Ca on C's site in 3C-SiC (F-43m) (charge +2, Ca relaxed off the site, no free-carrier scattering) was studied in r2SCAN + T-matrix and Boltzmann transport (remark: this method missed its lab check on dopants that give free carriers; the defect's scattering is probably a little low; may not be converged in the phonon mesh; rough, as it's largely extrapolated to long waves), where its lattice thermal conductivity at 300 K (1e21 defects/cm³) equals 76.7 W/(m K). Within r2SCAN on r2SCAN+rVV10 geometries, the adsorbed product of the step AlEt3 → AlEt2* + Et* on bare TiN(100) (coverage 0.86 per nm²) (remark: the product may have lower forms) is found to have a work function with the adsorbate of 3.26 eV. Interstitial zinc diffusion in hexagonal zirconium (Zr) (P6_3/mmc, No. 194) was studied in RPBE on r2SCAN geometries (remark: not checked against measurements; a lower path may be missing), where its solution energy at the highest saddle (against bulk Zn) equals 2.03 eV. Within r2SCAN meta-GGA, Zn replacing Hf near the interface of an amorphous HfO2 layer on amorphous InGaZn4O7 (6-coordinated site (all O) in amorphous HfO2, 5.9 Å away from interface 1) (remark: one site in one model; a metastable level in HSE06; includes a wider rearrangement of the stack; involves a charge at which the stack's own anions bond to each other; not converged with the cell's size; the same calculation in HSE06 missed its lab check) is found to have a transition level above valence band of amorphous InGaZn4O7 (0/-1) of 1.11 eV.